DFT results

Ti<sub>5</sub>Ta<sub>3</sub>Si<sub>8</sub> [Pmm2, orthorhombic]
functional: PET-OMat-S (machine-learned potential)
formation energy: -0.42 eV/atom